Simulation summary

| Crystal | Case | Functional | Remark | Result |
|---|---|---|---|---|
| reaction Al(iPr-amd)(C2H5)* → Al(iPr-amd)* + C2H5* on Al/Ni-terminated NiAl(110) | iPr-amd: N,N'-diisopropylacetamidinate | r2SCAN+rVV10//rev-vdW-DF2 | this method puts whole depositions too far uphill | reaction energy with each species adsorbed separately 0.38 eV |
| the reaction Al(N(CH3)2)2* + RhCl(PF3)2* → Al(N(CH3)2)2Cl* + Rh(PF3)2* on Al/Rh-terminated RhAl(110) | - | optB88-vdW//rev-vdW-DF2 | this method puts whole depositions too far uphill | reaction energy with each species adsorbed separately -1.17 eV |
| otherwise H-passivated Si(001)-2×1 surface | reaction SiCl3* + H* → SiCl2* + HCl(g) (elimination from an adsorbed fragment; the group's Cl leaves with the other site's H) at neighbouring atoms of two dimers in one row (Si-SiCl3 and Si-H), 2.36 nm² supercell | RPBE//r2SCAN+rVV10 | not checked against measurements; the path's product lies well above the lowest | reaction energy to the separated products 2.92 eV; ΔE(ads. products), pre-desorption reaction energy 3.08 eV; desorption energy of the gas-phase product -0.15 eV |
| dissociation of adsorbed CCHC(C)O into adsorbed CCC(C)O and H on Mo(321) | - | optB88-vdW//rev-vdW-DF2 | not checked against measurements | reaction energy with each species adsorbed separately 0.06 eV |
| the reaction Rh(C2H4)2(acac)* + H* → Rh(C2H4)2* + Hacac* on Rh(211) | Hacac: acetylacetone (enol), acac: acetylacetonate | optB88-vdW//rev-vdW-DF2 | this method puts whole depositions too far uphill; a pose with a barely broken bond is lower | reaction energy with each species adsorbed separately -1.06 eV |
| reaction AlH(iPr-amd)* → Al(iPr-amd)* + H* on Al-terminated θ-CuAl2(001) | iPr-amd: N,N'-diisopropylacetamidinate | RPBE//rev-vdW-DF2 | this method puts whole depositions too far uphill | reaction energy with each species adsorbed separately 0.35 eV |
| Cu (111), bare | reaction HfCl4 → HfCl3* + Cl* at a full inhibitor layer of CF3COOH (bound by CF3COOH → C2O2F3* + ½ H2; 6.1 per nm²), surface cell area 1.48 nm² | optB88-vdW//r2SCAN+rVV10 | not checked against measurements; the inhibitors move aside, over an unknown barrier | ΔE, separated reactants → adsorbed products -0.18 eV |
| reaction (Cp)* → cyclo[CCHCHCHCH]* + H* on N-terminated ε-TaN(10-11) | - | rev-vdW-DF2 | not checked against measurements | reaction energy with each species adsorbed separately -0.78 eV |
| W (110), bare | reaction Hf(NMe2)4 → C8H23HfN4* + H* (by C-H scission; Hf(NMe2)4 = tetrakis(dimethylamido)hafnium) at a full inhibitor layer of p-toluidine (bound by toluidine → C7H8N* + ½ H2; 2.0 per nm²), surface cell area 1.48 nm² | r2SCAN+rVV10 | not checked against measurements; the inhibitors move aside, over an unknown barrier | ΔE, separated reactants → adsorbed products 0.24 eV |
| the reaction C2H4* → CH2CH* + H* on Si-terminated CoSi2(111) | - | r2SCAN+rVV10//rev-vdW-DF2 | not checked against measurements | reaction energy with each species adsorbed separately -0.29 eV |
| Si<sub>28</sub>B<sub>6</sub>P<sub>4</sub>O<sub>75</sub> glass (a borophosphosilicate with Si, B and P in the atomic proportions 14:3:2) | reaction P=O + HF → P(F)-OH of one molecule with one P=O bond, at one 1.46 Å bond picked for a low transition state and for a low product, with the attacked P bonded to 4 O, and the double bond's O to 1 P | r2SCAN on r2SCAN+rVV10 geometries | the same calculation in r2SCAN+rVV10 missed its lab check on reaction energies; the glass is a bond-switching model | ΔE<sub>rxn</sub> (vs. free molecule + empty glass, negative = favourable) -0.43 eV |
| the reaction SiF(CH3)2* → SiFCH3* + CH3* on Ir(111) | - | RPBE//rev-vdW-DF2 | not checked against measurements | reaction energy with each species adsorbed separately -0.36 eV |
| reaction TiCl* + H* → Ti* + HCl* on Al-terminated Al<sub>3</sub>Ti(110) | - | RPBE//rev-vdW-DF2 | this method puts whole depositions too far uphill | reaction energy with each species adsorbed separately 2.15 eV |
| SiCl2CH3(a) → SiClCH3(a) + Cl(a) step on the C49-TiSi2(021) slab terminated by Si (bulk cell with a < c < b) | - | r2SCAN+rVV10//rev-vdW-DF2 | not checked against measurements | reaction energy with each species adsorbed separately -0.57 eV |
| the reaction (CH3)3CNH* → CH3C(CH3)NH* + CH3* on N/Ti-terminated TiN(100) | - | optB88-vdW//rev-vdW-DF2 | not checked against measurements | reaction energy with each species adsorbed separately 0.67 eV |
| amorphous-phase Sc<sub>2</sub>O<sub>3</sub> | reaction Sc-O + H2O → Sc-OH + H-O of one molecule with one Sc-O bond, at one 2.11 Å bond picked for a low transition state and for a low product, with the attacked Sc bonded to 6 O, and the leaving O to 4 Sc at angles of 101°, 104° and 113° to the bond | rev-vdW-DF2 on r2SCAN+rVV10 geometries | the same calculation in r2SCAN+rVV10 missed its lab check on reaction energies; a learned potential made the glass; other bonds change too; the search is unsure in glasses with a metal; the attacked bond doesn't fully break | ΔE<sub>rxn</sub> (vs. free molecule + empty glass, negative = favourable) -0.70 eV |
| a-InGaZnO<sub>4</sub> surface, OH coverage 6.9 nm⁻² | etch step *In + *OH + HF(g) + NH3(g) → *In-F + H2O(g) + NH3(g) (HF turning OH into H2O, with NH3 as the proton's relay, with its F going to In), 1.16 nm² supercell | r2SCAN+rVV10 | not checked against measurements; one patch of a glass that a learned potential made; other bonds change too; the surface is metastable, as it has a lower form | energy change of reaction, separated reactants to products after desorption -0.23 eV |
| (101) surface of α-cristobalite SiO<sub>2</sub> with a single-silanol density of 4.9 nm⁻² | etch step (*CH2)(*O)2SiF + HF(g) + NH3(g) → (*CH2)(*O)SiF2 + *OH + NH3(g) (HF breaking the Si-O back bond, with NH3 as the proton's relay; CH2 in place of one of the site's O neighbours), cell area 1.63 nm² | r2SCAN+rVV10 | not checked against measurements | ΣE(isolated products) − ΣE(isolated reactants) 0.13 eV; energy of the separated products relative to the separated reactants for the best site found -0.43 eV; reaction energy before product desorption (relative to isolated reactants) -0.52 eV |
| CH<sub>2</sub>NCH<sub>2</sub>(a) → CH<sub>2</sub>N(a) + CH<sub>2</sub>(a) at the Si-terminated WSi<sub>2</sub>(112) surface, tetragonal polymorph | - | rev-vdW-DF2 | not checked against measurements; the surface itself rearranges | reaction energy with each species adsorbed separately -0.02 eV |
| amorphous HfO<sub>2</sub> surface bearing 6.7 OH groups per nm² | reaction Si(nPr)(OMe)3 → Si(nPr)(OMe)2* + OMe* (with further changes of bonds; Si(nPr)(OMe)3 = trimethoxy(propyl)silane), surface cell area 1.19 nm² | rev-vdW-DF2//r2SCAN+rVV10 | not checked against measurements; one patch of a glass that a learned potential made; other bonds change too | ΔE, separated reactants → adsorbed products -1.70 eV |
| amorphous Al<sub>2</sub>O<sub>3</sub> surface bearing 7.2 OH groups per nm² | reaction [C6H13S]* + MoCl5 → Cl* + [C6H13S]MoCl4 at a full inhibitor layer of hexanethiol (bound by HexSH + OH* → C6H13S* + H2O; 4.5 per nm²), less one molecule per cell,, surface cell area 1.11 nm² | HSE06-D3(BJ)//r2SCAN+rVV10 | not checked against measurements; one patch of a glass that a learned potential made; the separated products may be too high; the slab has a lower form | ΔE<sub>r</sub> for non-interacting reactants going to non-interacting products -0.16 eV |
| cyclo[CCCH<sub>2</sub>CH<sub>2</sub>CHCHCH<sub>2</sub>CH<sub>2</sub>](ads) + O(ads) → cyclo[CCCH<sub>2</sub>CH<sub>2</sub>CHCHCH<sub>2</sub>CH](ads) + OH(ads) on Ru(0001) | - | r2SCAN+rVV10//rev-vdW-DF2 | not checked against measurements | reaction energy with each species adsorbed separately 0.45 eV |
| H atom transfer from adsorbed SiHCl<sub>2</sub> to the Si-terminated TaSi<sub>2</sub>(10-12) surface, leaving SiCl<sub>2</sub>* | - | rev-vdW-DF2 | not checked against measurements | reaction energy with each species adsorbed separately -0.10 eV |
| Co (0001), bare | reaction [C6H5N]H* + MoO2Cl2 → [C6H5N]MoOCl2(OH)* at a full inhibitor layer of aniline (bound by aniline → C6H6N* + ½ H2; 2.0 per nm²), less one molecule per cell,, surface cell area 1.47 nm² | r2SCAN+rVV10 | not checked against measurements; other bonds change too | ΔE, separated reactants → adsorbed products -3.34 eV |